Compound; Case; Functional; Remark; Result
reaction Ru(cymene)(chd)* → Ru(chd)* + cymene* on Ru(0001) precovered with 0.6 cymene per nm²; 1.59 nm² cell, chd: 1,3-cyclohexadiene, cymene: p-cymene; harmonic transition-state theory on optB88-vdW//rev-vdW-DF2; "the same calculation in rev-vdW-DF2 missed its lab check on clean surfaces' barriers; the barrier may be too high, as the path starts above the reactants' lowest state; may be too fast, as any rise to the separated fragments isn't counted"; "log10 of the forward rate constant in s⁻¹ (200 °C) 3.6; log10 of the forward rate constant in s⁻¹ (300 °C) 5.2; log10 of the forward rate constant in s⁻¹ (400 °C) 6.4"
the reaction Al(CH3CH(CH2)CH3)F2* → Al(CH3CH(CH2)CH3)F* + F* on Al-terminated Al3Ti(110); -; harmonic transition-state theory on optB88-vdW//rev-vdW-DF2; the same calculation in rev-vdW-DF2 missed its lab check on barriers; "log10 of the forward rate constant in s⁻¹ (200 °C) 6.5; log10 of the forward rate constant in s⁻¹ (300 °C) 7.7; log10 of the forward rate constant in s⁻¹ (400 °C) 8.5; log10 of the backward rate constant in s⁻¹ (300 °C, per site at unit coverages) 11.5; log10 of the reaction probability per collision from the gas (300 °C) 0.0"
conversion of the ring species cyclo[CCCCHCH(O)CH]* to cyclo[CCCCCH(O)CH]* with release of H* onto Mo(110); -; harmonic transition-state theory on r2SCAN+rVV10//rev-vdW-DF2; the same calculation in rev-vdW-DF2 missed its lab check on barriers; "log10 of the forward rate constant in s⁻¹ (200 °C) 6.2; log10 of the forward rate constant in s⁻¹ (300 °C) 7.4; log10 of the forward rate constant in s⁻¹ (400 °C) 8.2; log10 of the backward rate constant in s⁻¹ (300 °C, per site at unit coverages) 4.0"
HCOOH* dissociation to COOH* + H* on F/Ir(111) with 11.6 F atoms/nm²; slab area 1.03 × 10⁻¹⁴ cm² per cell; harmonic transition-state theory on RPBE//rev-vdW-DF2; -; "log10 of the forward rate constant in s⁻¹ (200 °C) 2.8; log10 of the forward rate constant in s⁻¹ (300 °C) 4.5; log10 of the forward rate constant in s⁻¹ (400 °C) 5.7; log10 of the backward rate constant in s⁻¹ (300 °C, per site at unit coverages) 4.1"
Al(CH₃)₃Cl(a) + Rh(PF₃)₂(a) → Rh(CH₃)(PF₃)₂(a) + Al(CH₃)₂Cl(a) on a Rh(211) surface; -; harmonic transition-state theory on RPBE//rev-vdW-DF2; "a pose with a barely broken bond is lower; only an estimate, as no saddle converged"; "log10 of the forward rate constant in s⁻¹ (200 °C, per site at unit coverages) -5.0; log10 of the forward rate constant in s⁻¹ (300 °C, per site at unit coverages) -2.2; log10 of the forward rate constant in s⁻¹ (400 °C, per site at unit coverages) -0.1"
surface reaction CH₂CNH* → CH₂CN* + H* on the Si-terminated IrSi(011) surface (axes b < a < c); -; harmonic transition-state theory on optB88-vdW//rev-vdW-DF2; the same calculation in rev-vdW-DF2 missed its lab check on barriers; "log10 of the forward rate constant in s⁻¹ (200 °C) -2.0; log10 of the forward rate constant in s⁻¹ (300 °C) 0.6; log10 of the forward rate constant in s⁻¹ (400 °C) 2.5; log10 of the backward rate constant in s⁻¹ (300 °C, per site at unit coverages) 1.4; log10 of the reaction probability per collision from the gas (300 °C) 0.0"
formation of CHCHC* and C* from CCHCHC* on the Si/Ti termination of C54-TiSi₂(131) (cell axes ordered a < b < c); -; harmonic transition-state theory on r2SCAN+rVV10//rev-vdW-DF2; "the same calculation in rev-vdW-DF2 missed its lab check on barriers; the saddle has no imaginary mode on a rigid slab; the barrier may be too low, as DFT didn't follow the whole path"; "log10 of the forward rate constant in s⁻¹ (200 °C) -4.0; log10 of the forward rate constant in s⁻¹ (300 °C) -1.0; log10 of the forward rate constant in s⁻¹ (400 °C) 1.1"
SiBr₂CH₃(a) → SiBrCH₃(a) + Br(a) on the W(110) facet; -; harmonic transition-state theory on RPBE//rev-vdW-DF2; further bonds break past the saddle; "log10 of the forward rate constant in s⁻¹ (200 °C) -7.2; log10 of the forward rate constant in s⁻¹ (300 °C) -3.6; log10 of the forward rate constant in s⁻¹ (400 °C) -1.0"
Co(CO)(NO)* → Co(NO)* + CO* on Al/Co-terminated CoAl(110); -; harmonic transition-state theory on r2SCAN+rVV10//rev-vdW-DF2; "the same calculation in rev-vdW-DF2 missed its lab check on barriers; the energy of spin polarization is rev-vdW-DF2's; the slab's lower magnetic state isn't used"; "log10 of the forward rate constant in s⁻¹ (200 °C) 9.0; log10 of the forward rate constant in s⁻¹ (300 °C) 9.9; log10 of the forward rate constant in s⁻¹ (400 °C) 10.6; log10 of the backward rate constant in s⁻¹ (300 °C, per site at unit coverages) 9.3"
surface reaction (CH₃)₃CNH₂(a) → (CH₃)₃CNH(a) + H(a) on the Si termination of hexagonal MoSi₂(101̄1); -; harmonic transition-state theory on r2SCAN+rVV10//rev-vdW-DF2; the same calculation in rev-vdW-DF2 missed its lab check on barriers; "log10 of the forward rate constant in s⁻¹ (200 °C) 6.5; log10 of the forward rate constant in s⁻¹ (300 °C) 7.6; log10 of the forward rate constant in s⁻¹ (400 °C) 8.4; log10 of the backward rate constant in s⁻¹ (300 °C, per site at unit coverages) 1.1; log10 of the reaction probability per collision from the gas (300 °C) 0.0"
CH₂CN(a) → CHCN(a) + H(a) on TiN(100)-N/Ti; -; harmonic transition-state theory on RPBE//rev-vdW-DF2; -; "log10 of the forward rate constant in s⁻¹ (200 °C) -6.2; log10 of the forward rate constant in s⁻¹ (300 °C) -2.9; log10 of the forward rate constant in s⁻¹ (400 °C) -0.6; log10 of the backward rate constant in s⁻¹ (300 °C, per site at unit coverages) 7.1"
elementary step Al(C₂H₅)₂* + * → Al(C₂H₅)* + C₂H₅* on Al-terminated Al₃Ta(110); -; harmonic transition-state theory on optB88-vdW//rev-vdW-DF2; "the same calculation in rev-vdW-DF2 missed its lab check on barriers; no saddle was found on the path"; "log10 of the forward rate constant in s⁻¹ (200 °C) 10.7; log10 of the forward rate constant in s⁻¹ (300 °C) 11.2; log10 of the forward rate constant in s⁻¹ (400 °C) 11.6; log10 of the backward rate constant in s⁻¹ (300 °C, per site at unit coverages) 13.1"
reaction Sc(CH3)Cp2* → ScCp2* + CH3* on Al/Sc-terminated Al3Sc(111); -; harmonic transition-state theory on RPBE//rev-vdW-DF2; "the barrier may be far too high, as the path may not begin at the reactant's lowest pose; the saddle is mainly another motion than the bond's breaking"; "log10 of the forward rate constant in s⁻¹ (200 °C) 7.4; log10 of the forward rate constant in s⁻¹ (300 °C) 8.4; log10 of the forward rate constant in s⁻¹ (400 °C) 9.1; log10 of the backward rate constant in s⁻¹ (300 °C, per site at unit coverages) 4.8"
CH₃CHCH(a) → CH₃CCH(a) + H(a) on NiAl(110)-Al/Ni; -; harmonic transition-state theory on optB88-vdW//rev-vdW-DF2; the same calculation in rev-vdW-DF2 missed its lab check on barriers; "log10 of the forward rate constant in s⁻¹ (200 °C) 6.2; log10 of the forward rate constant in s⁻¹ (300 °C) 7.4; log10 of the forward rate constant in s⁻¹ (400 °C) 8.2; log10 of the backward rate constant in s⁻¹ (300 °C, per site at unit coverages) 4.3"
CH₃NH* → CH₃* + NH* on Si-terminated RhSi(011) (MnP-type, b < a < c); -; harmonic transition-state theory on RPBE//rev-vdW-DF2; -; "log10 of the forward rate constant in s⁻¹ (200 °C) -18.5; log10 of the forward rate constant in s⁻¹ (300 °C) -13.2; log10 of the forward rate constant in s⁻¹ (400 °C) -9.4; log10 of the backward rate constant in s⁻¹ (300 °C, per site at unit coverages) -8.4"
the reaction MoF6* → MoF5* + F* on Mo/N-terminated β-Mo2N(001); -; harmonic transition-state theory on r2SCAN+rVV10//rev-vdW-DF2; "the same calculation in rev-vdW-DF2 missed its lab check on barriers; may include the slab's own magnetism; the barrier may be too low, as DFT didn't follow the whole path"; "log10 of the forward rate constant in s⁻¹ (200 °C) 8.5; log10 of the forward rate constant in s⁻¹ (300 °C) 9.1; log10 of the forward rate constant in s⁻¹ (400 °C) 9.6; log10 of the backward rate constant in s⁻¹ (300 °C, per site at unit coverages) -10.2; log10 of the reaction probability per collision from the gas (300 °C) 0.0"